At the DFT (LDA) level, Heusler Co2FeIn shows a magnetic moment per atom of 1.31 Bohr magnetons per atom.

At the DFT-PBE level, zirconium vanadium palladium silicide (Zr2VPd3Si3) (#38) shows a magnetic moment per atom of 0.10 Bohr magnetons per atom.